First-principles data

[r2SCAN] ZrHf3C4 (Pmmm, no. 47): energy of formation = -1.12 eV/atom
[HSE06] Sn2SSe2Te (P3m1, no. 156) (remark: doubtful: it includes the strain energy of another functional's geometry): energy of formation = -0.28 eV/atom
[PBEsol] Cu2IrZn (P4/mmm, no. 123): energy of formation = -0.07 eV/atom
[TM] GaAlN2 (P3m1): energy of formation = -0.99 eV/atom
[vdW-DF-C09] Sc2ZrAg3 (P4/mmm, no. 123) (remark: doubtful: it includes the strain energy of another functional's geometry): energy of formation = -0.20 eV/atom
[SOGGA] ZnHg2S3 (Cc, no. 9) (remark: doubtful: it includes the strain energy of another functional's geometry): energy of formation = -0.36 eV/atom
[r2SCAN] palladium diphosphide (C2/c, no. 15): energy of formation = -0.50 eV/atom
[LAK] YNiHgSi2 (I-4m2): energy of formation = -0.17 eV/atom
[AM05] In3AlAs2Sb2 (Pmm2, no. 25) (remark: doubtful: it includes the strain energy of another functional's geometry): energy of formation = -0.15 eV/atom
[r2SCAN] Rb2TeCl2Br4 (I4/m, no. 87): energy of formation = -1.37 eV/atom
[r2SCAN+SOC] YRhPt (Imma, no. 74): energy of formation = -1.00 eV/atom
[PET-OMat-S (machine-learned potential)] In3Al2N5 (R3m): energy of formation = -0.44 eV/atom
[vdW-DF-cx] Sb3Se2 (I4/mmm, no. 139) (remark: doubtful: it includes the strain energy of another functional's geometry): energy of formation = 0.12 eV/atom
[N12] AgTlS (P-6m2): energy of formation = -0.12 eV/atom; vs observed: AgTlS (phase not stated): formation enthalpy = -73.3 kJ/mol (298 K, EMF)
[r2SCAN] AlIn3PAsSb2 (Cm, no. 8): energy of formation = -0.31 eV/atom
[WC] ScSbSe (P4/nmm) (remark: doubtful: it includes the strain energy of another functional's geometry): energy of formation = -1.13 eV/atom
[PET-OMat-S (machine-learned potential)] BSiPN4 (R3, no. 146): energy of formation = -0.90 eV/atom
[PBEsol] K2Pd3Te4 (Fmmm, no. 69): energy of formation = -0.59 eV/atom
[LDA+SOC] Cu3AuZn4 (P4/mmm, no. 123) (remark: doubtful: it includes the strain energy of another functional's geometry): energy of formation = -0.11 eV/atom
[WC] Mn2Pd3Cu (P4/mmm, no. 123) (remark: doubtful: it includes the strain energy of another functional's geometry): energy of formation = -0.22 eV/atom
[r2SCAN+D3(BJ)-ATM] Sc2InAl2N5 (C2/m, no. 12) (remark: doubtful: it includes the strain energy of another functional's geometry): energy of formation = -1.37 eV/atom
[PBEsol] K2CdCl4 (C2/m, no. 12): energy of formation = -1.64 eV/atom
[HSE06] BaCaZnAu2 (I-4m2, no. 119) (remark: doubtful: it includes the strain energy of another functional's geometry): energy of formation = -0.55 eV/atom
[PBEsol] CsRhSe2 (R-3m): energy of formation = -0.71 eV/atom
[r2SCAN+SOC] Sc4Cu3 (R-3m, no. 166): energy of formation = -0.16 eV/atom
[r2SCAN+rVV10] NiPt3Al8 (Pm-3m, no. 221): energy of formation = -0.80 eV/atom
[r2SCAN+rVV10] Hg2Zn3STe4 (R3m, no. 160): energy of formation = -0.39 eV/atom
[RPA@r2SCAN] InSn (P4/mmm): energy of formation = 0.07 eV/atom
[PBEsol] TaV5Rh2 (P-4m2, no. 115): energy of formation = -0.31 eV/atom
[PBEsol] In5NAs4 (Imm2, no. 44): energy of formation = -0.07 eV/atom
[HSE06] Al2NP (R3m, no. 160): energy of formation = -0.76 eV/atom
[r2SCAN-L] Mo6SnPt (Pm-3): energy of formation = -0.01 eV/atom